DFT results

formula; space group; system; functional; energy relative to the unstrained cell [meV/atom]; mean in-plane stress, positive in tension [GPa]
Se₅Sn₃Te; No. 146; under biaxial strain of +0.75% in the (0001) plane; LDA; 0.848; 0.713
CsK3H4; I4/mmm; +1.6% biaxial strain in the (001) plane; GGA-PBEsol; 1.185; 0.464